Computed values

formula, symmetry, system, method, remark, result
bare AlN(101̄0), -, "reaction NH3(g) → NH2* + H* (dissociative adsorption; NH2 goes to the Al atom and H to the N atom) at two bonded surface atoms (bare Al and bare N), 1.23 nm² cell", RPBE//r2SCAN+rVV10, not checked against measurements, E_ads of the unreacted molecule (negative = bound) -1.37 eV; ΔE_rxn from the separated reactants to the product -1.94 eV
gaseous RhCp(C2Me2)(CO), -, name: (2-butyne)(carbonyl)(cyclopentadienyl)rhodium, ωB97X-D3(BJ), -, shortest Rh–C bond length (central atom to ligand) 1.836 Å; max. central atom-ligand distance d(Rh-C) 2.287 Å; C-Rh-C2Me2 angle 91 degrees; ∠C–Rh–Cp 137 deg; C2Me2-Rh-Cp angle 132 degrees
gas-phase reaction YMe3 → YMe2 + Me, -, -, a collision-limit estimate on ωB97M(2)//PBE0-D3(BJ), not checked against measurements, "upper-bound log10 k(p→∞) at 200 °C, with k in s⁻¹ -12.2; upper-bound log10 k(p→∞) at 300 °C, with k in s⁻¹ -7.0; upper-bound log10 k(p→∞) at 400 °C, with k in s⁻¹ -3.4"
bare W(110) slab, -, "Mo(C6H6)2 adsorbed, 1.13 nm² cell", r2SCAN+rVV10, crowded by its periodic images; the adsorbed molecule has a nearly broken bond, "μ_cell(after adsorption) − μ_cell(before adsorption), positive for the positive end outward 0.89 e Å; ΔΦ -1.43 eV; ZPVE contribution to the adsorption energy -0.23 eV; harmonic-limit adsorption entropy at 250 °C, 1 bar -216 J/(mol K)"
SiO₂ (amorphous), -, "reaction Si-O + NH3 → Si-NH2 + H-O of one molecule with one Si-O bond, at one 1.61 Å bond picked as typical, with the attacked Si bonded to 4 O, and the leaving O to 2 Si at an angle of 158° to the bond", r2SCAN on r2SCAN+rVV10 geometries, "barely checked against measurements; a learned potential made the glass; other bonds change too; probably about 0.2 eV too low, to judge by coupled cluster on molecules; includes the molecule's move from another atom, where it may react more easily", activation energy relative to the molecule's lowest-energy state next to the bond 2.33 eV
gas-phase ion-pair formation e⁻ + TiMeF2 → TiMeF⁺ + F⁻ + e⁻, -, -, CCSD(T)//ωB97X-D3(BJ), not checked against measurements, 0 K thermochemical limit for the reaction 10.51 eV
the reaction SiH4* + Br* → SiH3* + HBr* on Mo(111), -, -, r2SCAN+rVV10//rev-vdW-DF2, not checked against measurements, reaction energy for separately adsorbed reactants and products 0.71 eV
"initially unpassivated, dimerized silicon (100) in the buckled p(2×2) structure, after taking up 5.1 HF per nm² by adsorption", -, "removal of one surface atom as SiF2(g), 1.18 nm² cell", HSE06//r2SCAN+rVV10, "not checked against measurements; a rebuilt layer, which a real surface needn't reach; an upper bound", "lowest-energy removal cost among the sites examined, any ligands taken off the surface 2.91 eV"
"decomposition of adsorbed SiHN(C(CH₃)(NCH₃))(CH₃) to adsorbed N,N'-dimethylacetamidinate and adsorbed SiH over Cu(111)", -, "Me-amd: N,N'-dimethylacetamidinate", optB88-vdW//rev-vdW-DF2, the same calculation in rev-vdW-DF2 missed its lab check, forward activation barrier from the adsorbed reactant 0.48 eV
bixbyite In₂O₃, -, "Cu_In, on the In site with 6 O neighbours at a mean 2.19 Å, net spin 2 μB at charge 0 and 1 μB at charge -1, in a metastable form at charge 0", HSE06, such energies were too low in their lab check, vertical emission energy for radiative electron capture at charge state 0 0.22 eV; vertical photoionization energy for electron emission from charge state -1 2.06 eV
bare NiAl(110), -, "C atom (bonded to N and 2 C; 3.8 Å above the adsorbate-free surface's top heavy atom) of intact adsorbed benzotriazole, coverage 1.08 per nm²", r2SCAN ΔSCF on r2SCAN+rVV10 geometries, not checked against measurements, "core-level C 1s binding-energy shift (relative to C bonded to N and 2 C in gaseous benzotriazole, 1.36, 1.39 and 1.41 Å from its heavy neighbours, after adding the adsorbate-free surface's work function) -0.58 eV; initial-state part of the C 1s shift (relative to C bonded to N and 2 C in gaseous benzotriazole, 1.36, 1.39 and 1.41 Å from its heavy neighbours, after adding the adsorbate-free surface's work function) 1.82 eV; final-state (screening) part of the C 1s shift (relative to C bonded to N and 2 C in gaseous benzotriazole, 1.36, 1.39 and 1.41 Å from its heavy neighbours, after adding the adsorbate-free surface's work function) -2.40 eV"
"aqueous cleavage of the Si-O bond of Si(CH3)-O at a corner of the cage Si4O6, whose other corners bear H (a cluster model of a low-k organosilicate) by HF2⁻", -, "3 further explicit waters, etchant at 1 mol/L, associative path", r2SCAN-D4/SMD//B3LYP-D4, this method missed its lab check, "G(reactant complex) − G(separated reactants) at 25 °C 28.2 kJ/mol; G(TS1) − G(separated reactants) for Si–F formation at 25 °C 45.1 kJ/mol; Gibbs free energy of the intermediate (adduct) relative to the separated reactants at 25 °C 27.4 kJ/mol; Gibbs free energy ΔG at 25 °C of the second transition state, involving cleavage of the Si–O bond and 2 hydrogen transfers, referenced to infinitely separated reactants 33.2 kJ/mol; Gibbs energy ΔG of the post-reactive complex relative to the reactants at infinite separation (25 °C) -50.1 kJ/mol"
α-Al2O3, R-3c, "Ir on Al's site, neutral", r2SCAN, -, Ir-O bond length (6 nearest O atoms) 2.04 Å; Ir–O stretching force constant for the 6 nearest O neighbors 14.6 eV/Å²
gaseous ZnMeI, -, name: iodo(methyl)zinc, ωB97M-V//ωB97X-D3(BJ), not checked against measurements, first adiabatic ionization energy 9.27 eV; adiabatic electron affinity (EA_a) 0.37 eV
a-In–Ga–Zn–O with cation ratio In:Ga:Zn = 1:1:2, -, "Ga atom (bonded to 4 O; 3.44 Å from the defect) at an O vacancy holding one H (charge -1; as H on metal; the missing O was bonded to 1 In and 2 Zn; nearest metals Zn at 1.6 Å, Zn at 1.9 Å, In at 2.0 Å, Zn at 3.0 Å and Zn at 3.1 Å)", r2SCAN, "such values missed their lab check; a learned potential made the glass; it may ionize in a larger cell; metals trap two of the electrons, and in HSE06 such forms are almost never as stable as charge +1", ⁷¹Ga C_Q 15.2 MHz; η (EFG) 0.41
InSb, F-43m, "intrinsic stacking fault on (111), under 2% tensile biaxial strain in the plane", r2SCAN, not checked against measurements, fault energy per unit area 41.3 mJ/m²